Simulation summary

Calculations on HfVWC2 (R3m) with r²SCAN yield an in-plane ρλ product of 15.78 10⁻¹⁶ Ω m², a (ρλ)_c of 15.67 10⁻¹⁶ Ω m², a Poisson's ratio (Voigt–Reuss–Hill average) of 0.240, a polycrystalline longitudinal sound velocity of 6.169 km/s, a transverse acoustic velocity v_T in polycrystalline form of 3.606 km/s and an elastic Debye temperature θ_D of 519.8 K.
Calculations on molybdenum (Mo) (+0.8% (001) biaxial strain) with r²SCAN yield an in-plane ρλ product of 6.351 10⁻¹⁶ Ω m², a (ρλ)_c of 6.330 10⁻¹⁶ Ω m², an energy difference ΔE with respect to the unstrained lattice of 3.409 meV atom⁻¹ and an average in-plane stress (tensile positive) of 4.213 GPa.
Calculations on hcp Hf (P63/mmc) (+2% biaxial strain in the (0001) plane, other dimensions held) with GGA-PBEsol yield an in-plane ρλ product of 14.25 10⁻¹⁶ Ω m², a (ρλ)_c of 12.09 10⁻¹⁶ Ω m², an energy difference ΔE with respect to the unstrained lattice of 13.73 meV atom⁻¹ and an average in-plane stress (tensile positive) of 4.892 GPa.
With GGA-PBEsol, we obtain for cubic niobium(IV) carbide (-0.8% (001) biaxial strain) an in-plane ρλ product of 7.016 10⁻¹⁶ Ω m², a (ρλ)_c of 7.129 10⁻¹⁶ Ω m², an energy difference ΔE with respect to the unstrained lattice of 3.432 meV atom⁻¹ and an average in-plane stress (tensile positive) of -6.433 GPa.
Calculations on trigonal intermetallic Ag₂CuAl (P3m1) with r²SCAN yield an in-plane ρλ product of 9.749 10⁻¹⁶ Ω m² and a (ρλ)_c of 12.68 10⁻¹⁶ Ω m².
Calculations on B2 cobalt aluminide (Pm-3m) (+0.75% (111) biaxial strain) with GGA-PBEsol yield an in-plane ρλ product of 16.84 10⁻¹⁶ Ω m², a (ρλ)_c of 16.80 10⁻¹⁶ Ω m², an energy difference ΔE with respect to the unstrained lattice of 1.755 meV atom⁻¹ and an average in-plane stress (tensile positive) of 3.264 GPa.
Calculations on ZrTiC (R3m) with GGA-PBEsol yield an in-plane ρλ product of 12.81 10⁻¹⁶ Ω m² and a (ρλ)_c of 22.34 10⁻¹⁶ Ω m².
With GGA-PBEsol, we obtain for tetragonal intermetallic RuTaAl₂ (I4/mmm) (keeping the TiTaAl₂ lattice) an in-plane ρλ product of 7.706 10⁻¹⁶ Ω m² and a (ρλ)_c of 7.080 10⁻¹⁶ Ω m².
With r²SCAN, we obtain for B11 TiAu (P4/nmm) an in-plane ρλ product of 11.25 10⁻¹⁶ Ω m² and a (ρλ)_c of 27.22 10⁻¹⁶ Ω m².
With r²SCAN, we obtain for AgCd (Pm-3m) (-2.4% uniaxial strain along [111]) an in-plane ρλ product of 9.103 10⁻¹⁶ Ω m², a (ρλ)_c of 8.873 10⁻¹⁶ Ω m² and a uniaxial stress (tension positive) of -3.458 GPa.
Calculations on RuAl (P3m1) (on the lattice of AgAl) with r²SCAN yield an in-plane ρλ product of 11.66 10⁻¹⁶ Ω m² and a (ρλ)_c of 26.39 10⁻¹⁶ Ω m².
Calculations on palladium (Pd) (+0.75% (001) biaxial strain) with r²SCAN yield an in-plane ρλ product of 4.437 10⁻¹⁶ Ω m², a (ρλ)_c of 4.506 10⁻¹⁶ Ω m², an energy difference ΔE with respect to the unstrained lattice of 0.458 meV atom⁻¹ and an average in-plane stress (tensile positive) of 0.599 GPa.
Calculations on platinum (Pt) (-1.2% (001) biaxial strain) with r²SCAN yield an in-plane ρλ product of 3.578 10⁻¹⁶ Ω m², a (ρλ)_c of 3.650 10⁻¹⁶ Ω m², an energy difference ΔE with respect to the unstrained lattice of 3.468 meV atom⁻¹ and an average in-plane stress (tensile positive) of -3.267 GPa.
Calculations on rock-salt lanthanum monosulfide (+1% (001) biaxial strain) with r²SCAN yield an in-plane ρλ product of 11.68 10⁻¹⁶ Ω m², a (ρλ)_c of 11.04 10⁻¹⁶ Ω m², an energy difference ΔE with respect to the unstrained lattice of 3.463 meV atom⁻¹ and an average in-plane stress (tensile positive) of 2.094 GPa.
Calculations on titanium mononitride (TiN) (+0.8% [111] uniaxial strain) with GGA-PBEsol yield an in-plane ρλ product of 5.898 10⁻¹⁶ Ω m², a (ρλ)_c of 6.121 10⁻¹⁶ Ω m², an energy difference ΔE with respect to the unstrained lattice of 0.764 meV atom⁻¹ and a uniaxial stress (tension positive) of 3.324 GPa.
With RPBE, we obtain for hexagonal close-packed magnesium metal an in-plane ρλ product of 9.947 10⁻¹⁶ Ω m² and a (ρλ)_c of 8.954 10⁻¹⁶ Ω m².
Calculations on HfTi2C3 (I4/mmm) with r²SCAN yield an in-plane ρλ product of 30.87 10⁻¹⁶ Ω m², a (ρλ)_c of 25.04 10⁻¹⁶ Ω m², a Poisson's ratio (Voigt–Reuss–Hill average) of 0.200, a polycrystalline longitudinal sound velocity of 8.001 km/s, a transverse acoustic velocity v_T in polycrystalline form of 4.902 km/s and an elastic Debye temperature θ_D of 724.3 K.
Calculations on Sr2N (R-3m) with GGA-PBEsol yield an in-plane ρλ product of 25.40 10⁻¹⁶ Ω m² and a (ρλ)_c of 179.0 10⁻¹⁶ Ω m².
Calculations on α-titanium (P6₃/mmc) with GGA-PBE yield an in-plane ρλ product of 12.47 10⁻¹⁶ Ω m² and a (ρλ)_c of 9.814 10⁻¹⁶ Ω m².
With GGA-PBEsol, we obtain for tetragonal zirconium hafnium carbide ZrHfC₂ (P4/mmm) (keeping the ZrTaC₂ lattice) an in-plane ρλ product of 29.45 10⁻¹⁶ Ω m², a (ρλ)_c of 28.42 10⁻¹⁶ Ω m², a Poisson's ratio (Voigt–Reuss–Hill average) of 0.227, a polycrystalline longitudinal sound velocity of 7.481 km/s, a transverse acoustic velocity v_T in polycrystalline form of 4.446 km/s and an elastic Debye temperature θ_D of 645.1 K.
Calculations on α-zirconium (P6₃/mmc) with GGA-PBEsol yield an in-plane ρλ product of 14.84 10⁻¹⁶ Ω m² and a (ρλ)_c of 9.336 10⁻¹⁶ Ω m².
Calculations on tetragonal intermetallic TiAl₂Ru₃ (P4/mmm) with GGA-PBEsol yield an in-plane ρλ product of 7.427 10⁻¹⁶ Ω m², a (ρλ)_c of 7.964 10⁻¹⁶ Ω m², a Poisson's ratio (Voigt–Reuss–Hill average) of 0.291, a polycrystalline longitudinal sound velocity of 6.675 km/s, a transverse acoustic velocity v_T in polycrystalline form of 3.627 km/s and an elastic Debye temperature θ_D of 505.7 K.
With GGA-PBE, we obtain for ε-titanium dihydride (I4/mmm) (external pressure of 2.5 GPa) an in-plane ρλ product of 16.27 10⁻¹⁶ Ω m² and a (ρλ)_c of 14.18 10⁻¹⁶ Ω m².
Calculations on NbRuRhCu (P4mm) (on the lattice of NbRuRhAl) with GGA-PBEsol yield an in-plane ρλ product of 10.04 10⁻¹⁶ Ω m² and a (ρλ)_c of 34.53 10⁻¹⁶ Ω m².